First-principles data

When the gas-phase formation of TaBr4Cl and BBrCl2 from TaBr5 and BCl3 via ligand exchange is calculated with PW6B95-D3(BJ)//ωB97X-D3(BJ) (remark: not checked against measurements), the relative enthalpy ΔH of the singlet TS in step 1 of 2 at 298 K (separated reactants as zero) is -0.7 kJ/mol.

When Si-doped cubic BN (F-43m) with 3.12% of the B sites substituted (2.7×10²¹ cm⁻³) (neutral dopants in a periodic supercell, undoped r2SCAN lattice parameters, without SOC) is calculated with HSE06 on r²SCAN geometries (remark: this method missed its lab check), the εF − εv is 6.274 eV, the m*_opt (electrons) is 0.427 m₀ and the unscreened plasma energy ħω_p is 2.93 eV.

We ran RPBE on rescaled r²SCAN geometries on a freestanding (10-11) thin film (t = 0.67 nm) of Ti (P63/mmc) (6 atomic layers, Ti termination top and bottom, bulk-truncated d12 = 0.37 Å) (remark: functionals differ widely on its moments) and found that its maximum atomic magnetic moment is 0.85 μ_B, its minimum atomic magnetic moment m_min (negative when opposite to the largest moment) is -0.85 μ_B and its signed sum of atomic magnetic moments in the 6-atom cell is 0.00 μ_B.

When CuCl adsorbed on Al/Cu-terminated θ-CuAl2 (101) slab is calculated with rev-vdW-DF2, the ΔZPE_ads is 0.02 eV, the q_Bader(ads) is -1.45 e, the ΔΦ upon adsorption (1 adsorbate per 1.41 nm²) is 0.10 eV and the highest unscaled harmonic adsorbate frequency ω_max is 260 1/cm.